First-principles data

HSE06 with r2SCAN's spin-orbit shift gives the SnO/MoSi2N4 vdW heterojunction a calculated lower sheet's gap of 2.40 eV and a calculated upper sheet's gap of 3.96 eV.